Compound	Symmetry	Case	Functional	Remark	Result	experiment
Ti4Hf4C5	R3m, No. 160	-	r²SCAN	-	lattice constant a 6.349 Å; cell parameter along the c axis 15.49 Å	-
Cu7Au3	C2/m, No. 12	(100) facet, 13.3 Å slab	HSEsol	-	vacuum work function 4.65 eV	-
RuWGe2	Fm-3m, No. 225	(110) facet, 6.5 Å slab	GGA-PBEsol	-	vacuum work function 4.66 eV	-
In2TaTi	P4/mmm, No. 123	(110) facet, 6.2 Å slab	r²SCAN	-	mean nearest-neighbor separation 2.923 Å; distance between the top and bottom atomic planes of the slab 4.551 Å; minimum interatomic distance 2.773 Å	-
Ca4RhPd3	P4/mmm	neutral Pd vacancy (site 3 of 3), 32-atom cell	r²SCAN	-	mean radial displacement of the defect's first coordination shell (positive outward) 0.020 Å; largest atomic shift in the host crystal 0.025 Å	-
ordered K0.5Na0.5GeAs	P3m1, No. 156	-	GGA-PBEsol	-	ΘD (elastic) 270.2 K	-
ZnCu2GeTe4	I-4, No. 82	-	PBE0-1/3+SOC	-	theoretical gap between the highest occupied and lowest unoccupied levels 1.640 eV	-
TiBaO3	Amm2, No. 38	substitutional Ag on the Ti site, 1 in every 8 substituted	HSE	-	theoretical maximum bandgap in the neighbourhood of the Fermi energy 2.248 eV; theoretical gap between the highest occupied and lowest unoccupied levels 0.000 eV	undoped TiBaO3 (perovskite, P4mm): band gap 3.3 eV (approximate)
NbCuO3	P-1, No. 2	(010) facet, 18.0 Å slab	BEEF-vdW	-	electron affinity 4.41 eV	-
cubic Sc2O3	Ia-3	Y substituting for Sc (site 2 of 2), 1 in 16	HSE	-	lattice constant a 9.874 Å; ⟨d⟩ from the doped site to its 6 NNs 2.225 Å; change in average atomic volume 1.515 %	-
Lu2Si2O7	C2/m	Rh substituting for Si, 1 in 6	HSE	-	substitution energy 9.20 eV	-
Ga5BAs6	P1, No. 1	-	HSE	-	theoretical maximum bandgap in the neighbourhood of the Fermi energy 0.924 eV; theoretical gap between the highest occupied and lowest unoccupied levels 0.924 eV	-
AlZn3Ag4Ca2	P-4m2, No. 115	neutral Ag vacancy (site 2 of 3), simulation box of 30 atoms	GGA-PBEsol	doubtful: it relaxed to a cell whose proportions differ from the given one's by over 8%	mean density of states in a window of roughly ±0.4 eV centred on EF 0.424 states/eV per atom	-
Co	-	(0001)-oriented slab, film thickness ~10 Å	MS1	-	magnetization M 1.77 μB/atom	-
ordered Sn0.4Si0.1Ge0.5	Cm, No. 8	substitutional Sb on the Sn site (site 2 of 4), 1 in every 12 substituted	optB88-vdW	doubtful: it includes the strain energy of another functional's geometry	substitution energy 0.48 eV	-
Sn2Ag2Au3	C2/m, No. 12	(100) facet, 9.9 Å slab	HSE	-	theoretical electronic band gap 0.00 eV	-
thortveitite-type Sc2Ge2O7	C2/m	Ag substituting for Ge, 1 in 6	HSE	-	theoretical maximum bandgap in the neighbourhood of the Fermi energy 2.736 eV; theoretical gap between the highest occupied and lowest unoccupied levels 2.525 eV; total magnetic moment per cell 1 Bohr magnetons; highest spin magnetic moment among all atomic sites 0.787 Bohr magnetons	-
AlInSe3	-	2D form	HISS	doubtful	electron affinity 4.83 eV	-
InSn2SbTe5	P21, No. 4	-	r²SCAN	doubtful: it includes the strain energy of another functional's geometry	formation energy from the elements -0.24 eV per atom	-
Al4CoTi	-	(010)-oriented slab, thickness t ≈ 10 Å (ordered-cell indices), Pt substitution at the outermost Al sites	GGA-PBEsol	-	vacuum work function 4.67 eV	-
Mg3N2	P63/mmc	(10-10) surface, 9.0 Å film	HSE	-	VBM depth below vacuum 3.89 eV	-
VZr6Sb2	P-62m, No. 189	-	WC	-	theoretical electronic band gap 0.00 eV	-
Al5Pd2Ba	Immm, No. 71	-	r2SCAN+SOC	-	mean density of states in a window of roughly ±0.2 eV centred on EF 0.311 states/eV per atom	-
BiOsBaO6	P312, No. 149	neutral interstitial Bi, simulation box of 27 atoms	GGA-PBEsol	-	mean density of states in a window of roughly ±0.4 eV centred on EF 0.407 states/eV per atom; spin polarization near the Fermi level 12.78 %; total magnetic moment per cell 4.269 Bohr magnetons; highest spin magnetic moment among all atomic sites 0.722 Bohr magnetons	-
BiMnSe2I	C2/m, No. 12	-	r²SCAN	not the ground state	highest spin magnetic moment among all atomic sites 4.582 Bohr magnetons	-
AgAu	P-6m2, No. 187	-	rSCAN	-	mean density of states in a window of roughly ±0.4 eV centred on EF 0.271 states/eV per atom	-
Zr2PdGa	P4/mmm	Al substituting for Ga, 12.5% Al	HSE	-	mean density of states in a window of roughly ±0.4 eV centred on EF 0.616 states/eV per atom	-
Ti5Te	Cmmm, No. 65	-	GGA-PBEsol	-	mean density of states in a window of roughly ±0.4 eV centred on EF 1.295 states/eV per atom	-
AlTi3Mg2S8	R-3m, No. 166	-	GGA-PBEsol	-	mean density of states in a window of roughly ±0.4 eV centred on EF 0.560 states/eV per atom; spin polarization near the Fermi level 23.88 %; highest spin magnetic moment among all atomic sites 0.385 Bohr magnetons	-
Ga2GeS	I-42d, No. 122	-	r²SCAN	-	theoretical smallest valence-to-conduction band gap at the same k-point 1.148 eV	-
Sr2AuCu3As4	P-4m2	-	AM05	-	mean density of states in a window of roughly ±0.4 eV centred on EF 0.343 states/eV per atom	-
orthorhombic CuGeO3	Pmma	sheet, 1 layer	rMS-RPBEl	not the ground state	highest spin magnetic moment among all atomic sites 0.657 Bohr magnetons	-